(10-10)-oriented ordered Hf₀.₅Zr₀.₅C surface (#166), 3.8 Å film
functional: r2SCAN meta-GGA
electron affinity: 3.10 eV

Ga3PAsSb (P3m1), (11-20) surface, 8.1 Å film
functional: GGA-PBE
electron affinity: 3.98 eV

Pt4Te3SSe4, sheet
functional: RPBE
remark: doubtful
electron affinity: 3.72 eV

(100)-oriented ordered Ge₀.₅Si₀.₅O₂ surface (#65), 6.1 Å film
functional: GGA-PBE
electron affinity: 5.05 eV